Calculated properties

We ran a collision-limit estimate on r2SCAN-D4//PBE0-D3(BJ) on the gas-phase reaction Si(SH)4 → Si(SH)3 + SH (remark: not checked against measurements) and found that its upper bound on log10(k∞/s⁻¹) at 200 °C is -19.5, its upper bound on log10(k∞/s⁻¹) at 300 °C is -12.9 and its upper bound on log10(k∞/s⁻¹) at 400 °C is -8.3.

We ran a collision-limit estimate on CCSD(T)//PBE0-D3(BJ) on the gas-phase reaction TiCl3(OiPr) → TiCl2(OiPr) + Cl (remark: not checked against measurements) and found that its upper bound on log10(k∞/s⁻¹) at 200 °C is -25.7, its upper bound on log10(k∞/s⁻¹) at 300 °C is -18.2 and its upper bound on log10(k∞/s⁻¹) at 400 °C is -12.9.

We ran a collision-limit estimate on ωB97M(2)//PBE0-D3(BJ) on the gas-phase reaction Al(NMe2)2 → Al(NMe2) + NMe2 (remark: not checked against measurements) and found that its upper bound on log10(k∞/s⁻¹) at 200 °C is -2.5, its upper bound on log10(k∞/s⁻¹) at 300 °C is 1.2 and its upper bound on log10(k∞/s⁻¹) at 400 °C is 3.8.

We ran a collision-limit estimate on CCSD(T)//PBE0-D3(BJ) on the gas-phase reaction TaEt2 → TaEt + Et (remark: not checked against measurements) and found that its upper bound on log10(k∞/s⁻¹) at 200 °C is -13.6, its upper bound on log10(k∞/s⁻¹) at 300 °C is -7.8 and its upper bound on log10(k∞/s⁻¹) at 400 °C is -3.7.

We ran a collision-limit estimate on PBE0-D3(BJ) on the gas-phase reaction Hf(NEt2)4 → Hf(NEt2)3 + NEt2 (remark: not checked against measurements) and found that its upper bound on log10(k∞/s⁻¹) at 200 °C is -20.5, its upper bound on log10(k∞/s⁻¹) at 300 °C is -13.3 and its upper bound on log10(k∞/s⁻¹) at 400 °C is -8.3.

When the gas-phase reaction Pd(acnac)2 → Pd(acnac) + acnac (acnac: 4-methylamino-3-penten-2-onato) is calculated with a collision-limit estimate on r2SCAN-D4//PBE0-D3(BJ) (remark: not checked against measurements), the upper bound on log10(k∞/s⁻¹) at 200 °C is -18.8, the upper bound on log10(k∞/s⁻¹) at 300 °C is -11.7 and the upper bound on log10(k∞/s⁻¹) at 400 °C is -6.6.

We ran a collision-limit estimate on CCSD(T)//PBE0-D3(BJ) on the gas-phase reaction CrO2Me2 → CrO2Me + Me (remark: not checked against measurements; a large T1 diagnostic; the program warned about an electronic state) and found that its upper bound on log10(k∞/s⁻¹) at 200 °C is -8.2, its upper bound on log10(k∞/s⁻¹) at 300 °C is -3.5 and its upper bound on log10(k∞/s⁻¹) at 400 °C is -0.3.

We ran a collision-limit estimate on ωB97M-V//PBE0-D3(BJ) on the gas-phase reaction [Ca(OiPr)2]2 → 2 Ca(OiPr)2 (remark: not checked against measurements) and found that its upper bound on log10(k∞/s⁻¹) at 200 °C is -5.5, its upper bound on log10(k∞/s⁻¹) at 300 °C is -0.6 and its upper bound on log10(k∞/s⁻¹) at 400 °C is 2.8.